First-principles data

Q: What does r2SCAN with HSE06 band edges give for a Cu monovacancy (V_Cu) in Cu₂GaBS₄ [I4̄] (Wyckoff position 2c at (0, 0.5, 0.25), growth conditions giving the defect its lowest formation energy)?
A: The charge-state 0 formation energy (EF at the VB maximum) is 0.83 eV and the charge-state -1 formation energy (EF at the VB maximum) is 1.00 eV.

Task: estimate the hybrid DFT (HSE06) result for a (010)-oriented MgTi₁₁O₂₀ surface [Cm] (Ti₂O₂-terminated, with 2 O beneath, from the bulk band edges).
Answer: electron affinity 1.22 eV

Task: estimate the r2SCAN+rVV10 result for a (112̄0) slab of cinnabar (HgS) (Hg-terminated, with 2 S and 2 Hg beneath, from the bulk band edges).
Answer: ionization energy 5.96 eV
As measured, HgS (phase not stated) has an ionisation energy of 5.9 eV (photoelectric threshold).

Task: estimate the DFT (r2SCAN) result for a (110)-oriented Ta₃Sb surface [Pm3̄n] (terminated by half a layer of Sb, with Ta beneath).
Answer: specific surface energy 2.08 J/m^2

Q: What does DFT (r2SCAN) give for dilute-limit As incorporation in MnFeGe [P3̄m1] (remark: it replaces Ge; with a chemical potential of -0.2 eV for the replaced atom)?
A: The dissolution energy from the elemental solute is -0.22 eV.

Task: estimate the DFT (r2SCAN) result for a (311)-oriented cubic spinel ZnAl₂S₄ surface (terminated by half a layer of Al, with 3 S beneath).
Answer: specific surface energy 0.72 J/m^2

Q: What does PBE0 give for the Li-Sc pair (Li_Mg–Sc_Mg) in MgO?
A: The Eb (positive if bound) for Li_Mg× + Sc_Mg• → (Li_Mg-Sc_Mg)• is 0.17 eV and the Eb (positive if bound) for Li_Mg′ + Sc_Mg• → (Li_Mg-Sc_Mg)× is 0.53 eV.

Q: What does DFT (r2SCAN) give for a (100)-oriented Ti₇WN₈ surface [Fm3̄m] (Ti₄N₄-terminated, with Ti₃WN₄ beneath and, on the other side, Ti₃WN₄-terminated, with Ti₄N₄ beneath)?
A: The mean specific surface energy is 1.44 J/m^2 and the isotropic part of the mean tensile surface stress is 5.0 N/m.